{"compound": "InGaZnO₄ in the amorphous phase", "system": "O atom (bonded to 2 In, 1 Ga and 1 Zn at 1.84 to 2.30 Å), defect-free, quenched sample 2", "method": "r2SCAN with semicore states", "remark": "such values missed their lab check; a learned potential made the glass; the sign means little, as η is near 1", "NQCC C_Q for ¹⁷O [MHz]": -3.05}